First-principles data

r²SCAN predicts that Mg incorporated on the Al sublattice (Mg_Al) in cubic gallium aluminum phosphide GaAl3P4 (space group #215) (ordered alloy) has a N_unpaired (q = 0) of 1 and a N_unpaired (q = -1) of 0.0.
r²SCAN predicts that Bi incorporated on the Ge sublattice (Bi_Ge) in alpha-quartz GeO2 has a N_unpaired (q = +1) of 0.0, a N_unpaired (q = 0) of 1, a N_unpaired (q = -1) of 0.0 and a Bi local moment for q = 0 (PAW sphere) of 0.08 μB.
r2SCAN+rVV10 gives a N interstitial (N_i) in indium phosphide InP (remark: the spin is unsure; a lower state may be missing) a N_unpaired (q = +2) of 1 and a N local moment for q = +2 (PAW sphere) of 0.33 μB.
r2SCAN+rVV10 gives W incorporated on the Al sublattice (W_Al) in tetragonal gallium aluminum antimonide GaAlSb2 (space group #115) (ordered alloy) (remark: the spin is unsure) a N_unpaired (q = +1) of 2, a N_unpaired (q = -1) of 0.0 and a W local moment for q = +1 (PAW sphere) of 1.70 μB.
r²SCAN predicts that Sc on Mg's site in MgAl2O4 spinel (space group Fd-3m) has a N_unpaired (q = +1) of 0.0 and a N_unpaired (q = 0) of 1.
r2SCAN+rVV10 gives Br incorporated on the S sublattice (Br_S) in rhombohedral MoS2 (Wyckoff 3a site, 3-fold coordinated by Mo, mean neighbour distance 2.40 Å) (remark: the spin is unsure) a N_unpaired (q = +1) of 0.0, a N_unpaired (q = 0) of 1, a N_unpaired (q = -1) of 2, a Br local moment for q = 0 (PAW sphere) of 0.05 μB and a Br local moment for q = -1 (PAW sphere) of 0.09 μB.
r²SCAN predicts that Au on Ta's site in ferroelectric LiTaO3 (space group R3c) (remark: the spin is unsure) has a N_unpaired (q = -4) of 0.0, an Au local moment for q = +3 (PAW sphere) of 0.13 μB, an Au local moment for q = +2 (PAW sphere) of 0.15 μB, an Au local moment for q = +1 (PAW sphere) of 0.11 μB, an Au local moment for q = -1 (PAW sphere) of 0.40 μB and an Au local moment for q = -3 (PAW sphere) of 0.53 μB.
r²SCAN gives Ag incorporated on the Mg sublattice (Ag_Mg) in cubic magnesium zinc selenide MgZn7Se8 (space group #216) (ordered alloy) a N_unpaired (q = 0) of 1 and a N_unpaired (q = -1) of 0.0.